{"formula": "Li2Pt(OH)6", "sg": "P-3, trigonal", "case": "positive charge carriers (holes)", "xc": "r²SCAN + spin-orbit coupling", "remark": "The holes are so heavy that they may hop rather than move in bands, which the calculation assumes", "peak relaxation-time-normalized power factor at room temperature [×10¹⁰ W/(m K² s)]": 11, "peak relaxation-time-normalized power factor at 600 K [×10¹⁰ W/(m K² s)]": 7.8, "peak relaxation-time-normalized power factor at 900 K [×10¹⁰ W/(m K² s)]": 5.8}
{"formula": "Ti2Ge3Si", "sg": "C2221, orthorhombic", "xc": "DFT (r2SCAN)", "electron–phonon mass-enhancement parameter λ": 0.30, "Σλ_ν/λ for the three lowest phonon branches (ν = 1–3) [%]": 11, "superconducting Tc [K]": 0.00, "superconducting Tc from anisotropic theory [K]": 0.00, "Sommerfeld constant γ including the electron-phonon factor (1 + λ) [mJ/(K² mol of formula units)]": 6.1, "density of states at the Fermi level for both spins [per eV per atom]": 0.33}
{"formula": "TeSeO4", "sg": "Cc, monoclinic", "xc": "DFT (r2SCAN)", "strongest IR peak position [cm⁻¹]": 561, "integrated molar absorption coefficient of the strongest IR band [km/mol]": 1678, "sum of infrared (IR) band intensities [km/mol]": 7077, "largest ωLO among the polar modes [cm⁻¹]": 843}
{"formula": "CaMg2CrN4", "sg": "Pmn21, orthorhombic", "xc": "r²SCAN + spin-orbit coupling", "Seebeck coefficient along a at zero doping and T = 900 K [μV/K]": -103, "intrinsic Seebeck coefficient along the b axis at 900 K [μV/K]": 702, "c-axis Seebeck coefficient αc (undoped, T = 900 K) [μV/K]": -547}